DFT results

Calculations on AlH3(N(CH3)3) adsorbed on Al/Sc-terminated Al3Sc(111) with r2SCAN+rVV10//rev-vdW-DF2 (remark: the same calculation in rev-vdW-DF2 missed its lab check; some starts fell apart, so it may be short-lived) yield an adsorption energy (negative if bound) of -1.63 eV and a formation energy (against Al(s), CH4(g), NH3(g) and H2(g)) of 1.30 eV.

With LAK on r2SCAN geometries, we obtain for an O atom (bonded to 2 In and 2 Zn; 2.50 Å from the defect) at an O vacancy (charge 0; the missing O was bonded to 2 In and 2 Zn; nearest metals Zn at 1.7 Å, In at 2.0 Å, In at 2.1 Å, Zn at 2.4 Å and In at 3.2 Å) in amorphous In-Ga-Zn oxide (In:Ga:Zn = 1:1:2) (remark: such values missed their lab check; a learned potential made the glass) a quadrupole coupling C_Q of ¹⁷O of 1.93 MHz.

With PBE0-D3(BJ)//ωB97X-D3(BJ), we obtain for the gas-phase reaction e + POBr3 → PBr3 + O⁺ + 2e (remark: not checked against measurements) a thermochemical threshold energy at 0 K of 18.83 eV.

With rev-vdW-DF2, we obtain for the band of the twist of CH2 bonded to C and N (mixed with the wag of CH2 bonded to C and N; the higher in wavenumber of 2 such; 3 modes per cell) at the reacting site after the step Hf(NEtMe)4 → Hf(NEtMe)3* + NEtMe* on clean β-Si3N4(0001) slab (cell area 1.5 nm²) (remark: such values missed their lab check in r2SCAN+rVV10; the product may have lower forms) a harmonic wavenumber (intensity-weighted mean) of 1293 cm-1.

Calculations on the aqueous cleavage of the B-O bond of B(OH)2-OSi(OH)3 (a cluster model of borosilicate glass) by acid hydrolysis with H3O⁺ (no further explicit waters, etchant at 1 mol/L, associative path) with LC-ωPBE-D3(BJ)/SMD//B3LYP-D4 (remark: this method missed its lab check; the change with temperature is unreliable; with so few waters the separated reactants lie too high, so the etchant seems too reactive) yield a log10 of the Eyring rate per bond in s⁻¹ (80 °C, 1 mol/L of etchant) of 0.8 and a log10 of the Eyring rate per bond in s⁻¹ (160 °C, 1 mol/L of etchant) of 2.5.

Calculations on Y incorporated on the Ca sublattice (YCa) in alpha-CaF2 (charge +1, atom: Ca with 8 F at 2.33 to 2.42 Å, 3.9 Å from the defect) with HSE06 ΔSCF on r2SCAN geometries (remark: such values missed their lab check, which had only other elements) yield a core-level Ca 2p binding-energy shift (relative to the perfect crystal) of 0.53 eV.

With r2SCAN+rVV10, we obtain for isolated Bi atom on substrate-free 1T-TiS2 single layer with a cross-layer S vacancy pair on nearest-neighbour top and bottom sites (remark: not checked against measurements; the empty opening is metastable; assumes that the spin changes freely) a barrier to pass through the sheet from where it lands of 1.41 eV.

With RPBE//rev-vdW-DF2, we obtain for an adlayer of Al(CH3) on Pt(111) (1.29 nm² cell) (remark: not checked against measurements) a mean formation energy per adsorbate (0.8 per nm², against Al(s), CH4(g) and H2(g)) of -1.54 eV, a mean formation energy per adsorbate (3.1 per nm², against Al(s), CH4(g) and H2(g)) of -1.45 eV, a mean formation energy per adsorbate (4.7 per nm², against Al(s), CH4(g) and H2(g)) of -1.37 eV, a mean formation energy per adsorbate (6.2 per nm², against Al(s), CH4(g) and H2(g)) of -1.28 eV, a mean formation energy per adsorbate (7.8 per nm², against Al(s), CH4(g) and H2(g)) of -1.04 eV and a mean formation energy per adsorbate (8.6 per nm², against Al(s), CH4(g) and H2(g)) of -0.90 eV.

With optB88-vdW//rev-vdW-DF2, we obtain for the reaction C2H2* → 2 CH* on Al/Co-terminated CoAl(110) (remark: not checked against measurements) a reaction energy (each species adsorbed separately) of 0.34 eV.

Calculations on gaseous VCl3I⁺ (singlet, cation of: trichloroiodovanadium) with r2SCAN-D4//ωB97X-D3(BJ) yield an electronic energy of the triplet relative to the singlet of 1.21 eV.

Calculations on the reaction Ru(EtCp)2 → Ru(EtCp)* + EtCp* (Ru(EtCp)2 = bis(ethylcyclopentadienyl)ruthenium) at a full inhibitor layer of butanethiol (bound by BuSH → C4H9S* + ½ H2; 5.9 per nm²), less one molecule per cell, on clean molybdenum (110) surface (1.54 nm² supercell) with rev-vdW-DF2//r2SCAN+rVV10 (remark: not checked against measurements; from a constrained structure, not a true saddle; the inhibitors move aside, over an unknown barrier; the top may be a constrained point on the way into the layer) yield a transition-state energy (relative to the separated reactants) of 2.87 eV and a shift of the transition-state energy by the inhibitor (inhibited less uninhibited surface, each at its best site) of 5.03 eV.

With rev-vdW-DF2, we obtain for surface-bound SiH3SiHSiH3 on (10-11)-oriented hexagonal MoSi2 with silicon termination (remark: some starts fell apart, so it may be short-lived) a net Bader charge on the adsorbate of -0.14 e, a work function change on adsorption (one adsorbate per 1.07 nm²) of -0.29 eV and a highest harmonic wavenumber of the adsorbate of 2152 cm-1.

With scalar-relativistic r2SCAN, we obtain for a single gas-phase pair of neutral La and Tl atoms (lowest-energy spin-unrestricted solution found) a net number of unpaired spins (2.8 Å apart) of 4.

Calculations on amorphous indium gallium zinc oxide (In:Ga:Zn = 2:1:1 in atomic ratio) with interstitial oxygen (at a site where it rests at charge 0 as a peroxide ion, with O bonded to In at 2.25 Å, In at 2.30 Å, In at 2.63 Å, and O bonded to In at 2.18 Å, In at 2.29 Å, In at 2.30 Å) with HSE06 (remark: a learned potential made the glass; not checked against measurements, and a related check on crystals missed; a single hole may be bound too weakly; one site in one model; includes a lasting rearrangement of the glass) yield an effective correlation energy U of -1.16 eV.

With PBE0-D3(BJ)//ωB97X-D3(BJ), we obtain for the gas-phase dissociation RuCpEt → RuEt + Cp (remark: not checked against measurements; a species has a lower, rearranged form) a bond dissociation energy at 0 K of 4.07 eV.

Calculations on the initial uptake of (2,4-dimethylpentadienyl)(ethylcyclopentadienyl)ruthenium after the inhibitor butylphosphonic acid (100 Pa; a layer with a one-molecule gap in each cell wherever it stays, which leaves SiOCH with none) on adsorbate-free Ru(0001) against model SiOCH (methylated a-SiO2, 2.8 Si-bound CH3 and 1.4 OH per square nanometre) (precursor gas at 10 Pa) with transition-state theory on optB88-vdW//r2SCAN+rVV10 (no better than guessing on published processes) (remark: r2SCAN+rVV10 missed its lab check on sticking probabilities; first steps on ideal surfaces, not a film's selectivity; one patch of a glass that a learned potential made; the limits are for a further step that takes 1 s or no time; the slab may have a lower form; this approach missed its lab check on selectivity; uptake on Ru(0001) is rough; uptake on SiOCH may be too low) yield a lower limit of log10 of the uptake rate on Ru(0001) over that on SiOCH (150 °C) of -24.7 and a upper limit of log10 of the uptake rate on Ru(0001) over that on SiOCH (150 °C) of -23.2.